First-principles data

With PBEsol, we obtain for the neutral zinc vacancy in tetragonal Ca₂ZnNSb (space group #123) (30-atom cell) an electronic density of states near the Fermi level (within about 0.4 eV) of 0.259 states/eV per atom.
Calculations on tungsten substituting for niobium (next to 8 Mn and 6 Nb) in tetragonal Nb₃Mn₂Ru (space group #123) (1 in 12) with PBEsol yield an electronic density of states near the Fermi level (within about 0.4 eV) of 1.028 states/eV per atom.